Computed values

SevenNet-l3i5+D3(BJ) (machine-learned potential) run on LuScO3 (space group R-3c) finished: volume = 13.1 Å³/atom
PBE run on Nb2TiCN2 (space group I4mm) finished: resistivity times mean free path, ρλ (along c) = 23.69 10⁻¹⁶ Ω m²
r2SCAN run on In4N3Sb (space group P3m1), 2 GPa finished: calculated band gap = 0.00 eV
PBE run on high-temperature tetragonal niobium oxide phosphate, ε_biax = -2% in the (001) plane finished: lattice constant a = 6.351 Å, lattice constant c = 4.324 Å, density = 3.882 g/cm³, mean distance to the nearest neighbour = 1.595 Å, shortest distance from O to its first shell of neighbours = 1.533 Å, longest distance from O to its first shell of neighbours = 1.751 Å
LDA run on Mg4NSbBr2 (space group I-4m2), in the Mg4NSbCl2 lattice finished: calculated band gap = 0.19 eV
MACE-MPA-0 (machine-learned potential) run on Ag5CuSn2 (space group Pmm2) (remark: without LO-TO splitting) finished: top optical phonon = 142 cm-1
PBE run on GeSi3 (space group R3m) finished: calculated band gap = 0.50 eV
vdW-DF-C09 run on BaPbSn2O6 (space group Amm2), -1.6% biaxial strain in the (001) plane finished: calculated band gap = 0.68 eV